Computed values

DFT-HSE06 run on Mg2Rh5CoB2 [#127], neutral missing Co atom, 40-atom cell, from the pure elements (remark: doubtful: it includes the strain energy of another functional's geometry) finished: defect formation enthalpy ΔHf = 2.26 eV
DFT-PBEsol run on Rh2NiAl3 [#123], (110)-oriented surface, 6.3 Å film finished: electronic density of states near the Fermi level (within about 0.2 eV) = 0.410 states/eV per atom
PET-OMAD-S (machine-learned potential) run on ordered Ba1.5Sr1.5Sn0.5Ge1.5Pb [#5] finished: G_VRH = 16.13 GPa, E_Hill = 40.82 GPa, maximum zone-centre vibrational frequency of the computational cell = 162.3 cm-1, energy relative to the composition-weighted average of BaSrSnGe and BaSrPbGe in their Amm2 forms = 0.164 meV/atom, Poisson's ratio from the Hill-averaged bulk and shear moduli = 0.265, aggregate compressional wave velocity VP = 2.939 km s⁻¹
r2SCAN+rVV10+SOC run on TiNb4Mo5 [P4/mmm], (110) surface, 9.0 Å film finished: calculated Eg = 0.00 eV